crystal & space group & case & method & remark & result \\
\hline
wurtzite GaN & P63mc & O on N's site next to a vacancy of N, charge +1, spin 1/2, about Cs symmetry, nucleus: N with 4 Ga at 1.94 to 1.97 Å, 1.96 Å from the atom with the most spin, mean of 2 alike & r²SCAN on HSE06 geometries & in a test radical the isotropic part was over 25% off the all-electron value & ¹⁴N isotropic hyperfine coupling constant 8.89 MHz; axial part b of the ¹⁴N hyperfine interaction (A∥ = a_iso + 2b) 1.16 MHz \\
h-BN & P63/mmc & B on N's site next to O on N's site, at the measured lattice, charge 0, spin 1/2, about C1 symmetry, nucleus: N with 3 B at 1.44 to 1.45 Å, 3.27 Å from the atom with the most spin, the lower in isotropic coupling's size of 2 such & PBEsol on HSE06 geometries & - & ¹⁴N isotropic hyperfine coupling constant 2.82 MHz; axial part b of the ¹⁴N hyperfine interaction (A∥ = a_iso + 2b) 0.76 MHz; e²Qq/h (¹⁴N) 0.14 MHz; integrated spin magnetization in the atom's Voronoi volume 0.016 electrons \\
aluminum nitride & - & Li–Mg defect pair (Li_Al–Mg_Al), charge -1, spin 1, about Cs symmetry, nucleus: N with 3 Al at 1.82 to 1.85 Å and 1 Li at 1.92 Å, 3.23 Å from the atom with the most spin, mean of 2 alike & HSE06 & - & ¹⁴N isotropic hyperfine coupling constant 2.48 MHz; axial part b of the ¹⁴N hyperfine interaction (A∥ = a_iso + 2b) 1.35 MHz; e²Qq/h (¹⁴N) -0.53 MHz; electric field gradient asymmetry parameter 0.32; integrated spin magnetization in the atom's Voronoi volume 0.062 electrons; l = 0 projected spin population in the atom's PAW sphere 0.003 electrons \\